{"compound": "antifluorite disilver telluride", "method": "DFT (r2SCAN)", "G-modulus [GPa]": 2, "Young's modulus (Y) [GPa]": 6}
{"compound": "Mn3Fe", "space_group": "Pmmm", "system": "(100) surface", "method": "DFT (r2SCAN)", "surface energy σ [J/m²]": 1.79}
{"compound": "Ca3AlAs3", "space_group": "Pnma", "method": "DFT (r2SCAN)", "compression modulus [GPa]": 50}
{"compound": "L11 NiCu", "space_group": "R-3m", "method": "DFT (PBEsol)", "G-modulus [GPa]": 85, "Young's modulus (Y) [GPa]": 223, "lab value": "Cu0.5Ni0.5 (alloy, Fm-3m): Young's modulus 200 GPa (film, homogeneous annealed foil, (111) texture, in-plane, microtensile test)"}